First-principles data

formula  system  method  remark  C 1s binding energy (referenced to the vacuum level of the adsorbate-free surface, calibrated to one measured line) [eV]
(101) surface of α-cristobalite SiO2 with a single-silanol density of 4.9 nm⁻²  C atom (in C9H17HfN2O3; bonded to 3 H and N; one of 3 alike) of the adsorbed product of the step O-Hf(C5H5)(NMe2)2* + O3 → O-Hf(C5H5)(NMe2)(NMeCH2-OOOH)* (earlier: HfCp(NMe2)3 binds at O-H and loses NMe2 as HNMe2), adsorbed at an areal density of 0.61/nm²  HSE06 ΔSCF on r²SCAN+rVV10 geometries  its lab check passed, but had no case like this; the product may have lower forms  291.30